formula & symmetry & theory & theoretical band gap E$_{g}$ [eV] \\
\hline
UGeMoO$_{6}$ & P4$_{2}$nm, no. 102 & HSE06 & 1.89 \\
FrYTe$_{2}$ (francium yttrium telluride) & R-3m, no. 166 & HSE06 & 1.94 \\
SeF & P1 & HSE06 & 1.80 \\
BiTeSe & C2/m, no. 12 & HSE06 & 0.52 \\
C$_{12}$H$_{12}$NaO$_{12}$Yb & C222$_{1}$, no. 20 & HSE06 & 3.56 \\
RbCeSeS & R3m, no. 160 & r2SCAN+rVV10 & 0.89 \\
Na$_{2}$BiNpO$_{6}$ (sodium bismuth neptunium oxide) & P2$_{1}$/c, no. 14 & HSE06 & 1.84 \\
Ra$_{3}$MgTa$_{2}$O$_{9}$ (radium magnesium tantalum oxide) & P-3m1, no. 164 & HSE06 & 4.95 \\
GdHCl & R-3m, no. 166 & r2SCAN+rVV10 & 0.00 \\
CoNiGa2 & P4/mmm & r²SCAN & 0.00 \\
FrSrAsO$_{4}$ & P2$_{1}$/m, no. 11 & HSE06 & 5.45 \\
C$_{12}$H$_{24}$Si$_{3}$ & Fdd2, no. 43 & HSE06 & 5.87 \\